First-principles data

near-interface O vacancy in Al2O3/Al0.25Ga0.75N(0001), 1.7 Å into the amorphous Al2O3 from interface 2, the N face, (000-1), of Al0.25Ga0.75N against Al2O3, at a site bonded to 3 Al by HSE (remark: one site in one model; a metastable level; a lower structure may be missing; this method missed its lab check) -> ε(+2/+1) − E_VBM, Al0.25Ga0.75N 2.95 eV, distance below the Al0.25Ga0.75N CBM of the Fermi level at which charge states +2 and +1 have equal formation energy 0.77 eV, +2/+1 CTL referenced to the VBM of amorphous Al2O3 3.84 eV, Ec − E(+2/+1), amorphous Al2O3 1.60 eV